DFT results

Q: What does r²SCAN+U+rVV10 give for Cu2KTeCl8 in P-1?
A: The nearest neighbours (Cu–Cl) is 2.22 Å, the nearest neighbours (Te–Cl) is 2.50 Å and the nearest neighbours (K–Cl) is 3.07 Å.

Task: estimate the r2SCAN meta-GGA result for BePt4Th2Si3 in P-4m2.
Answer: interband ε2 (3 eV) 13 and interband ε2 (5 eV) 9.8

Q: What does r2SCAN meta-GGA give for the 119Sn Mössbauer parameters of Sn3Pt4SrBa2 in P-4m2?
A: The mean isomer shift against CaSnO3 or SnO2 is 1.77 mm/s.

Q: What does r2SCAN meta-GGA give for Sn4Zn4Sr3 in Immm?
A: The reflectance (450 nm) is 47 %, the reflectance (550 nm) is 46 %, the reflectance (633 nm) is 53 % and the reflectance (650 nm) is 54 %.

Task: estimate the r2SCAN meta-GGA result for Cu4ScY2Si4 in Immm.
Answer: elastic constant (C11) 232 GPa, elastic constant (C12) 74.3 GPa, elastic constant (C13) 57.8 GPa, elastic constant (C22) 207 GPa, elastic constant (C23) 58.5 GPa and elastic constant (C33) 235 GPa

Task: estimate the r²SCAN+rVV10 result for KS6Br in P-1.
Answer: nearest neighbours (S–S) 2.05 Å and nearest neighbours (K–Br) 3.11 Å

Task: estimate the HSE06 hybrid DFT result for Ir3LaBa2O12 in R-3m.
Answer: sizes of the largest moments within atomic spheres (Ir) 0.72 μB and sizes of the largest moments within atomic spheres (O) 0.36 μB

Task: estimate the r²SCAN+rVV10 result for GdPoI in Pmmn.
Answer: magnetic moment 0.00 μB per atom

Task: estimate the r2SCAN meta-GGA result for AlPdF6 in P-1.
Answer: bulk modulus 48 GPa

Task: estimate the HSE06 hybrid DFT result for C16H16BrF3O2 in P21.
Answer: theoretical least direct gap 4.11 eV and theoretical band gap with spin-orbit coupling 4.08 eV

Task: estimate the r2SCAN meta-GGA result for RhNa2KF6 in P21/c.
Answer: mean Bader charge (K) 0.90 e, mean Bader charge (Na) 0.91 e, mean Bader charge (Rh) 1.65 e and mean Bader charge (F) -0.73 e

Q: What does r2SCAN meta-GGA give for WTi3 in P21/m?
A: The bulk modulus is 137 GPa.

Task: estimate the r2SCAN meta-GGA result for rubidium strontium phosphate in Pnma.
Answer: bulk over shear modulus 2.28, longitudinal sound speed 4.86 km/s, transverse sound speed 2.56 km/s, mean sound speed 2.86 km/s, Debye temperature 347 K and minimum lattice thermal conductivity 0.92 W/(m K)

Task: estimate the r²SCAN+rVV10 result for Cr2HgO7 in P32.
Answer: gap slope with pressure -63.5 meV/GPa, theoretical gap slope with log volume 2.09 eV, theoretical least direct gap slope with log volume 1.12 eV and hydrostatic bulk modulus 33.0 GPa

Task: estimate the r2SCAN meta-GGA result for ZnAgSr2 in P4/mmm.
Answer: plasma frequency 5.04 eV, rms Fermi velocity 5.86 ×10⁵ m/s, resistivity times mean free path 12.7 ×10⁻¹⁶ Ω m², lowest plasma frequency 4.92 eV, highest plasma frequency 5.28 eV and resistivity times mean free path along best axis 12.5 ×10⁻¹⁶ Ω m²

Q: What does r²SCAN+rVV10 give for C8H4O8Pb2 in P-1?
A: The shear modulus is 16.9 GPa, the Young's modulus is 44.3 GPa, the Poisson ratio is 0.31, the density is 4.50 g/cm³, the hydrostatic bulk modulus is 34.7 GPa and the universal anisotropy index is 4.2.